## ferroelectric orthorhombic HfO$_{2}$, $\mathrm{Zr_{Hf}}$–$\mathrm{O_{i}}$ center, charge +1, spin 1/2, about C1 symmetry, nucleus: O with 1 O at 1.31 Å, 1 Zr at 2.16 Å and 2 Hf at 2.19 to 2.84 Å, part of the defect, 1.31 Å from the atom with the most spin
DFT-HSE06 results
remark: this charge is never the stable one; the electron may be partly the host's own
isotropic ¹⁷O hyperfine coupling a: -31.8 MHz
axial ¹⁷O hyperfine coupling b (A∥ = a + 2b): -65.4 MHz
quadrupole coupling eQVzz/h of ¹⁷O: -14.4 MHz
field-gradient asymmetry η: 0.66
net spin on the atom (in its Voronoi cell): 0.357 electrons
net s spin on the atom (in its PAW sphere): 0.006 electrons

## hydroxylated TiO$_{2}$ (anatase) (001), 4.7 terminal OH/nm^2, reaction O-H* + O-Ti(OH)3* → (O)2Ti(OH)2* + H2O (condensation; following O-H* + TiCl4 → O-TiCl3* + HCl and then O-TiCl3* + H2O → O-TiCl2(OH)* + HCl and then O-TiCl2(OH)* + H2O → O-TiCl(OH)2* + HCl and then O-TiCl(OH)2* + H2O → O-Ti(OH)3* + HCl; the grafted Ti is bonded to two O of the surface), A = 1.28 nm² per surface cell
r2SCAN+rVV10 results
remark: not checked against measurements; the path ends above the lowest product, and the step's own rise may be far lower
overall barrier (largest rise from any state to a later one, desorption included): 1.94 eV